Calculated properties

With r2SCAN+rVV10, we obtain for the Cr2AlC(0001) [P63/mmc]/BaO2(001) [I4/mmm] interface a shortest film–substrate distance of 1.84 Å and an interface dipole (ID) of -0.32 eV.
Calculations on substitutional P on the N site at the AlN/GaN(0001) interface (sheet concentration of 0.71×10¹⁴ atoms/cm²) with DFT-r2SCAN yield an E(solute at interface) − E(solute in bulk GaN) of 0.00 eV, an E(solute at interface) − E(solute in bulk AlN) of -1.39 eV and a change in band lineup (AlN minus GaN) of -0.05 eV.
With r2SCAN+rVV10, we obtain for the ZnSe(110) [F-43m]/AlGa3N4(010) [Cm] [wurtzite (11-20)] interface a W_sep of 0.78 J/m^2, a shortest film–substrate distance of 1.96 Å and an interface dipole (ID) of 0.20 eV.
Calculations on the InAs1−xPx (x = 0.625)/InAs heterojunction (substrate: GaP0.0625Sb0.9375(001)) with HSE06 + SOC yield a conduction band offset (InAs relative to InAs0.375P0.625) of -0.288 eV, a valence band offset (InAs0.375P0.625 relative to InAs) of -0.174 eV, a calculated band gap Eg of InAs0.375P0.625 of 0.764 eV and a calculated band gap Eg of InAs of 0.302 eV.
Calculations on Ti5Ge3 on top of Ge(100) with r2SCAN with HSE06 band edges yield an n-type Schottky barrier height of 0.57 eV and a p-type Schottky barrier height of 0.08 eV.
Calculations on Pm-3m MgAu(110) on C2/c Y2GeO5(20-1) with r2SCAN+rVV10 with HSE06 band edges (remark: this method failed a lab check: a barrier's change between two metals on one substrate) yield an n-type Schottky barrier height of 1.40 eV and a p-type Schottky barrier height of 4.46 eV.
With r2SCAN+rVV10, we obtain for the Rb2Se3(110) [Cmc21]/MoS2(0001) [R3m] interface a W_sep of 0.23 J/m^2, a shortest film–substrate distance of 2.98 Å and an interface dipole (ID) of -0.68 eV.
With r2SCAN+rVV10, we obtain for Co(0001) in contact with 4H-structured SiC(11−20) an interfacial distance of 1.80 Å.
With r2SCAN+rVV10 with HSE06 band edges, we obtain for Zn3Mo2O9(001) [P21/m] on a ZnSe(111)A [F-43m] substrate a valence band offset (Zn3Mo2O9 relative to ZnSe) of -2.14 eV and a conduction band offset (Zn3Mo2O9 relative to ZnSe) of -0.08 eV.
Calculations on a crystalline MoPt gate electrode on amorphous Al2O3, interfacial oxygen 7 nm⁻² with r2SCAN with HSE06 band edges (remark: a learned potential made the glass; doubtful) yield a p-type Schottky barrier height of 2.657 eV.
With r2SCAN+rVV10 with HSE06 band edges, we obtain for Al(001) in contact with SnO2(110) an n-type Schottky barrier height of -0.56 eV.
With DFT-r2SCAN, we obtain for a crystalline Ta3V gate electrode on amorphous HfSiO4 (remark: a learned potential made the glass; this method failed its lab check) a Φm,eff of 4.287 eV.
With r2SCAN+rVV10, we obtain for the GeTe(110) [Fm-3m]/InAs(110) [F-43m] interface a W_sep of 0.76 J/m^2, a shortest film–substrate distance of 2.71 Å and an interface dipole (ID) of 0.20 eV.
Calculations on the WTe2(001) [Pmn21]/TaSi2(10-10) [P6422] interface with r2SCAN+rVV10 yield a W_sep of 1.27 J/m^2, a shortest film–substrate distance of 2.73 Å and a junction contact potential of 0.81 eV.
Calculations on the YCo5(0001) [P6/mmm]/Na(100) [Im-3m] interface with r2SCAN+rVV10 yield a W_sep of 1.45 J/m^2, a shortest film–substrate distance of 2.82 Å and a junction contact potential of 1.88 eV.
With DFT-r2SCAN, we obtain for YGa on Si(111) an interfacial energy of 0.46 J/m^2.
Calculations on P-3m1 BaMg2P2(0001) on P6322 BaAl2O4(0001) with r2SCAN+rVV10 yield a W_sep of 1.67 J/m^2, a shortest film–substrate distance of 2.00 Å and an interface dipole (ID) of 1.18 eV.
With r2SCAN with HSE06 band edges, we obtain for ErAu2 on top of GaN(0001) (remark: this method failed its lab check; 4f levels left out) an n-type Schottky barrier height of -0.30 eV and a p-type Schottky barrier height of 3.46 eV.
With r2SCAN+rVV10 with HSE06 band edges, we obtain for Rh(111) in contact with Y2Si2O7(110) an n-type Schottky barrier height of 2.83 eV.
With r2SCAN+rVV10, we obtain for the Cr2AlC(10-10) [P63/mmc]/CuAl(11-2) [C2/m] interface a W_sep of 2.72 J/m^2, a shortest film–substrate distance of 2.02 Å and a junction contact potential of 0.18 eV.
Calculations on Cr(110) in contact with ZnO(11−20) with r2SCAN+rVV10 with HSE06 band edges yield an n-type Schottky barrier height of -0.42 eV.
Calculations on VB on top of AlGaN2(0001) with DFT-r2SCAN yield an interfacial energy of 2.44 J/m^2.
Calculations on the Pd3B(001) [Pnma]/La2Hf2O7(110) [Fd-3m] interface with r2SCAN+rVV10 (remark: this method failed a lab check: work of separation) yield a W_sep of 1.11 J/m^2.
Calculations on a crystalline Hf3Cd gate electrode on amorphous Al2O3, interfacial oxygen 7 nm⁻² with DFT-r2SCAN (remark: a learned potential made the glass; this method failed its lab check) yield a Φm,eff of 3.496 eV.